Simulation summary

| crystal | symmetry | case | method | remark | total magnetic moment per atom [μB per atom] |
|---|---|---|---|---|---|
| VTl$_{2}$Cl$_{3}$F$_{3}$ | Fmm2, #42 | - | HSE06 | - | 0.1 |
| CuMnBiSe3 | P21/m | - | r2SCAN+rVV10 | not the ground state | 0.8 |
| TaMn2Ge | Fm-3m | (110) surface, 4.2 Å film | PBEsol | - | 0.7 |
| Os$_{2}$FeZrB$_{2}$ | Cmmm, #65 | - | HSE06 | - | 0.5 |
| CrSb$_{3}$Se$_{6}$S$_{2}$ | C2/m, #12 | - | rev-vdW-DF2 | - | 0.1 |
| Cs2AuMnBr6 | I4/mmm | (100) surface, 11.6 Å film | HSE06 | - | 0.4 |
| NiCrP(010) slab | Pnma, #62 | 7.0 Å film | HSE06 | not the ground state | 1.0 |
| ZnRh$_{3}$Cr$_{2}$(101) slab | P4/mmm, #123 | 8.5 Å film | HSE12s | - | 1.2 |
| MoZrO$_{4}$(110) slab | I4$_{1}$/amd, #141 | 5.3 Å film | HISS | - | 0.3 |
| AuCuNi$_{5}$Ir | Immm, #71 | - | PBEsol | doubtful | 0.2 |
| NiIr$_{2}$O$_{6}$(100) slab | P4$_{2}$/mnm, #136 | 6.6 Å film | BEEF-vdW | - | 0.2 |
| CoMoNb$_{2}$ | P4/mmm, #123 | - | r²SCAN | - | 0.3 |
| Fe$_{6}$ScGe$_{6}$(10$\bar{1}$1) slab | P6/mmm, #191 | 11.3 Å film | r²SCAN | not the ground state | 1.1 |
| ScGdGe(100) slab | I4/mmm, #139 | 4.2 Å film | HSE12s | - | 2.7 |
| fcc cobalt(111) slab | - | 6.0 Å film | TM | - | 1.8 |
| AlPtRhMn(110) slab | F$\bar{4}$3m, #216 | 6.4 Å film | PBEsol | - | 1.1 |
| gadolinium disulfide(001) slab | P2$_{1}$/c, #14 | 11.6 Å film | HISS | - | 2.3 |
| UAuSn | P63/mmc | - | PBEsol+SOC | - | 0.8 |
| Ga$_{2}$Fe$_{2}$S$_{5}$ | P6$_{3}$/mmc, #194 | freestanding sheet, 2 layers | HISS | not the ground state | 0.9 |
| VInCsCl$_{6}$ | P312, #149 | - | r2SCAN+rVV10 | not the ground state | 0.3 |
| NiFe$_{4}$Mn(010) slab | Amm2, #38 | 4.2 Å film | r²SCAN | - | 2.7 |
| BiMnCsCl$_{6}$(11$\bar{2}$0) slab | P312, #149 | 13.7 Å film | HISS | - | 0.6 |
| UPt | Cmcm | (001) surface, 6.0 Å film | PBEsol | - | 0.8 |
| AlMn$_{2}$Si | I4/mmm, #139 | - | SOGGA | - | 1.1 |
| Zn$_{2}$Fe(001) slab | I4$_{1}$/amd, #141 | 21.8 Å film | PBEsol | - | 0.7 |
| Sn$_{2}$AuCo$_{3}$ | P$\bar{3}$m1, #164 | - | r²SCAN | - | 0.5 |
| inverse Heusler AlCoFe$_{2}$ | - | - | HISS | - | 1.7 |
| MoKCs$_{2}$Br$_{3}$Cl$_{3}$ | Fmm2, #42 | - | LDA+SOC | - | 0.3 |
| Ga$_{5}$Co$_{4}$Rh(110) slab | P4/mmm, #123 | 8.2 Å film | r²SCAN | doubtful | 0.2 |
| NiMnSrAs$_{2}$(100) slab | I$\bar{4}$m2, #119 | 4.0 Å film | r²SCAN | - | 0.6 |
| H$_{4}$MnS$_{2}$Cl$_{2}$ | C2/m, #12 | - | rev-vdW-DF2 | - | 0.6 |
| Ni$_{3}$CoPt$_{4}$Mn | Imm2, #44 | - | r²SCAN | - | 1.0 |